Bi10 Se3 (#166) | r2SCAN | transmittance of daylight through a film 10 nm thick: 11 % | plasmonic quality −ε1/ε2 at 633 nm: 0.00 | reflectance at 633 nm: 57 % | contrast of the reflectance between polarisations at 633 nm: 7 points | mean ε2 of the transitions between bands from 800 to 2500 nm: 27.0 | mean absorption of a small sphere in water from 700 to 1350 nm: 3.0 μm² per μm³
C2 Hf1 Nb1 (#166) | G₀W₀@r²SCAN | narrowing of the bands at the Fermi level by G0W0 from r2SCAN: -1 % | occupied bandwidth by G0W0 from r2SCAN: 7.28 eV | quasiparticle weight Z at the Fermi level by G0W0 from r2SCAN: 0.744
As1 In1 Se1 Zn1 (010) surface (#31) | r2SCAN | ionization potential: 5.2 eV
As5 Tb6 (#12) | phonons alone in r²SCAN, at 300 K | mean free path of electrons at 300 K in r2SCAN: 15.4 nm
Ba1 I4 Li2 (#122) | HSE06 | highest vibration at Γ, without the longitudinal shift, in HSE06: 306 cm⁻¹ | strength of the strongest infrared line in HSE06: 383 km/mol per formula unit | strength per volume of all the infrared lines in HSE06: 5.01 km/mol per Å³ | share of the strongest infrared line in the strength of all, in HSE06: 28 %
Er1 Ga4 Ni1 (#63) | r2SCAN | shear modulus: 53 GPa | Young's modulus: 136 GPa
Hg3 Sr4 Tl1 (#139) | r2SCAN | shear modulus: 19 GPa | Young's modulus: 48 GPa
Ag1 S2 Sc1 (#160) | r²SCANh (remark: without LO-TO splitting) | highest zone-center phonon frequency: 371 cm⁻¹